DFT results

Calculations on BaPd<sub>2</sub>CSe (P4mm) with PBE (remark: doubtful: it includes the strain energy of another functional's geometry) yield a formation energy per atom of -0.16 eV per atom.